First-principles data

Crystal, System, Functional, Remark, Result
"dried a-SiO2 with strained, exposed Si sites and 1.4 free OH/nm²", "reaction MoO2Cl2 → MoO2Cl2* (in which the surface's O-Si bond parts) at a full inhibitor layer of aniline (bound by aniline → C6H6N* + H*; 1.4 per nm²), 1.45 nm² periodic slab model", r²SCAN+rVV10, not checked against measurements; one patch of a glass that a learned potential made; the slab has a lower form, apparent barrier (transition state vs. separated reactants) -0.03 eV; energy barrier with respect to the adsorbed state 0.76 eV; ΔE_rxn (separated reactants → adsorbed products) -1.20 eV
bare TiN(100), "reaction [C5H9O2]* + Ru(EtCp)2 → EtCp* + [C5H9O2]Ru(EtCp)* (Ru(EtCp)2 = bis(ethylcyclopentadienyl)ruthenium) at a full inhibitor layer of pivalic acid (bound by tBuCOOH → C5H9O2* + ½ H2; 3.9 per nm²), 1.78 nm² cell", rev-vdW-DF2//r²SCAN+rVV10, "not checked against measurements; from a constrained structure, not a true saddle; the reference layer relaxed to a lower form", apparent barrier (transition state vs. separated reactants) 10.03 eV
amorphous Al2O3 with 7.2×10¹⁴ OH/cm², "reaction [C2H5S2]* + MoO2Cl2 → Cl* + [C2H5S2]MoO2Cl at a full inhibitor layer of 1,2-ethanedithiol (bound by ethanedithiol + OH* → C2H5S2* + H2O; 2.7 per nm²), less one molecule per cell,, 1.11 nm² periodic slab model", rev-vdW-DF2//r²SCAN+rVV10, not checked against measurements; one patch of a glass that a learned potential made; the slab has a lower form, apparent barrier (transition state vs. separated reactants) -0.60 eV; energy barrier with respect to the adsorbed state 0.71 eV; ΔE_rxn (separated reactants → adsorbed products) -1.18 eV; reaction energy from the separated reactants to the separated products -0.26 eV
amorphous HfO2 with 6.7×10¹⁴ OH/cm², "reaction O-[C3H9Si]* + MoCl5 → O-MoCl4* + [C3H9Si]Cl at a full inhibitor layer of (dimethylamino)trimethylsilane (bound by SiMe3(NMe2) + H* → SiC3H9* + C2H7N; 2.5 per nm²), 1.19 nm² periodic slab model", HSE06-D3(BJ)//r²SCAN+rVV10, not checked against measurements; an unconfirmed saddle; one patch of a glass that a learned potential made; other bonds change too, apparent barrier (transition state vs. separated reactants) 0.44 eV; energy barrier with respect to the adsorbed state 1.38 eV
"Ru (0001), bare", "reaction TiCl4 → TiCl4* (between the inhibitors) at a full inhibitor layer of butanethiol (bound by BuSH → C4H9S* + ½ H2; 5.7 per nm²), less one molecule per cell,, 1.57 nm² periodic slab model", r²SCAN+rVV10, "not checked against measurements; the inhibitors move aside, over an unknown barrier; the top may be a constrained point on the way into the layer", apparent barrier (transition state vs. separated reactants) -0.33 eV
GeS2 glass, "reaction Ge-S + HF → Ge-F + H-S of one molecule with one Ge-S bond, attack on Ge bonded to 4 S, cleaving one typical 2.27 Å bond to S that bridges 2 Ge at 82°", r²SCAN+rVV10, "barely checked against measurements; a learned potential made the glass; probably about 0.2 eV too low, to judge by coupled cluster on molecules", E(TS) − E(free molecule) − E(empty glass) 0.94 eV; activation energy Ea from the lowest-energy pre-reaction state at the bond 1.25 eV
bare TiSi2(001) in the C54 phase, "reaction [C6H6N]* + Ru(tmm)(CO)3 → [C6H6N]Ru(tmm)(CO)2* + CO (Ru(tmm)(CO)3 = tricarbonyl(trimethylenemethane)ruthenium) at a full inhibitor layer of aniline (bound by aniline → C6H6N* + H*; 4.5 per nm²), 1.57 nm² periodic slab model", optB88-vdW//r²SCAN+rVV10, "not checked against measurements; from a constrained structure, not a true saddle; the slab has a lower form", apparent barrier (transition state vs. separated reactants) 5.76 eV; energy barrier with respect to the adsorbed state 6.29 eV
"W (110), bare", "reaction [C2H5O]* + Hf(OtBu)4 → OtBu* + [C2H5O]Hf(OtBu)3 (Hf(OtBu)4 = tetrakis(tert-butoxo)hafnium) at a full inhibitor layer of ethanol (bound by EtOH → C2H5O* + ½ H2; 6.7 per nm²), 1.48 nm² periodic slab model", optB88-vdW//r²SCAN+rVV10, "not checked against measurements; from a constrained structure, not a true saddle", apparent barrier (transition state vs. separated reactants) 4.25 eV; energy barrier with respect to the adsorbed state 5.36 eV
Y2Si2O7 glass, "reaction Si-O + H2O → Si-OH + H-O of one molecule with one Si-O bond, lowest located in a site search for this bond type", rev-vdW-DF2 on r²SCAN+rVV10 geometries, "barely checked against measurements; a learned potential made the glass; probably about 0.2 eV too low, to judge by coupled cluster on molecules; the search is unsure in glasses with a metal; the molecule may have easier ways to react; the attacked bond doesn't fully break; includes a lasting rearrangement of the glass; a higher saddle may lie on the way", E(TS) − E(free molecule) − E(empty glass) 0.06 eV
hydrogenated a-SiCN containing 21 atom % H (Si46N32C26H28 supercell), "reaction Si-N + NH3 → Si-NH2 + H-N of one molecule with one Si-N bond, lowest located in a site search for this bond type", rev-vdW-DF2 on r²SCAN+rVV10 geometries, "barely checked against measurements; the glass is a bond-switching model; this glass's gap and easiest reactions may be those of defects; probably about 0.2 eV too low, to judge by coupled cluster on molecules; the molecule may have easier ways to react", E(TS) − E(free molecule) − E(empty glass) 0.06 eV
amorphous TiO2 with 4.1×10¹⁴ OH/cm², "reaction O-[C6H11]* + Ru(EtCp)2 → O-Ru(EtCp)* + [C6H11]EtCp (Ru(EtCp)2 = bis(ethylcyclopentadienyl)ruthenium) at a full inhibitor layer of 3-hexyne (bound by hexyne + H* → C6H11*; 2.7 per nm²), less one molecule per cell,, 1.46 nm² periodic slab model", rev-vdW-DF2//r²SCAN+rVV10, not checked against measurements; an unconfirmed saddle; one patch of a glass that a learned potential made, apparent barrier (transition state vs. separated reactants) 1.25 eV; energy barrier with respect to the adsorbed state 2.20 eV
a-Si3N4 with an areal density of 4.3 per nm² for NH2 and 4.3 per nm² for NH, "reaction MoO2Br2 → MoO2Br2* (in which the surface's Si-N bond parts) at a full inhibitor layer of acetic acid (bound by AcOH + NH2* → C2H3O2* + NH3; 4.3 per nm²), less one molecule per cell,, 1.16 nm² periodic slab model", r²SCAN+rVV10, not checked against measurements; its edge-sharing tetrahedra may be unusually reactive; one patch of a glass that a learned potential made; the slab has a lower form, "apparent barrier (transition state vs. separated reactants) -0.27 eV; energy barrier with respect to the adsorbed state 1.08 eV; change in transition-state energy due to the inhibitor (inhibited − uninhibited, most favorable site on each) 0.00 eV; ΔE_rxn (separated reactants → adsorbed products) -1.27 eV"
Cu2O(100) with 5.6 bridging OH per nm² (a model of copper's native oxide), "reaction O-H* + MoCl5 → O-MoCl4* + HCl at a full inhibitor layer of butylphosphonic acid (bound by BuPO3H2 + OH* → PC4H10O3* + H2O; 5.6 per nm²), less one molecule per cell,, 1.43 nm² cell", optB88-vdW//r²SCAN+rVV10, "not checked against measurements; a higher saddle may lie on the way; a surface atom is drawn up, over an unknown barrier; an unconfirmed saddle; the reference layer relaxed to a lower form", "apparent barrier (transition state vs. separated reactants) 0.05 eV; change in transition-state energy due to the inhibitor (inhibited − uninhibited, most favorable site on each) 1.77 eV"
bare Mo(110), "reaction Hf(NMe2)4 → Hf(NMe2)3* + NMe2* (Hf(NMe2)4 = tetrakis(dimethylamido)hafnium) at a full inhibitor layer of acetylacetone (enol) (bound by Hacac → C5H7O2* + ½ H2; 3.3 per nm²), 1.54 nm² cell", rev-vdW-DF2//r²SCAN+rVV10, "not checked against measurements; from a constrained structure, not a true saddle; the inhibitors move aside, over an unknown barrier", "apparent barrier (transition state vs. separated reactants) 4.39 eV; energy barrier with respect to the adsorbed state 5.03 eV; change in transition-state energy due to the inhibitor (inhibited − uninhibited, most favorable site on each) 7.13 eV"
borosilicate glass with four B to 15 Si (modelled as Si30B8O72), "reaction B-O + HF → B-F + H-O of one molecule with one B-O bond, at one 1.38 Å bond picked for a low product, with the attacked B bonded to 3 O, and the leaving O to 2 B at an angle of 130° to the bond", r²SCAN+rVV10, "barely checked against measurements; the glass is a bond-switching model; probably about 0.2 eV too low, to judge by coupled cluster on molecules", E(TS) − E(free molecule) − E(empty glass) 0.38 eV; activation energy Ea from the lowest-energy pre-reaction state at the bond 0.83 eV
bare Co(0001), "reaction [C2H5O]* + Hf(NMe2)4 → NMe2* + [C2H5O]Hf(NMe2)3 (Hf(NMe2)4 = tetrakis(dimethylamido)hafnium) at a full inhibitor layer of ethanol (bound by EtOH → C2H5O* + ½ H2; 5.4 per nm²), 1.47 nm² cell", rev-vdW-DF2//r²SCAN+rVV10, not checked against measurements; an unconfirmed saddle, apparent barrier (transition state vs. separated reactants) 1.77 eV; energy barrier with respect to the adsorbed state 2.35 eV